Computed values

Within PBEsol+DMFT, Co_Mg in B1 magnesium oxide (1 of 27 replaced) is found to have a largest long-lived d-shell local moment in the paramagnetic state of 2.872 μ_B and a max. d-shell μ_inst of 2.893 μ_B.

Within HSE06 hybrid DFT, Mn_Cu (site 1 of 4) in PdAu2Cu4Sn5 intermetallic [P3m1] (1 of 12 replaced) is found to have a N(E) within ~0.4 eV of EF of 0.344 states/eV per atom, a spin polarization ratio near the Fermi energy of -1.98 % and a maximum local spin moment of 4.184 μ_B.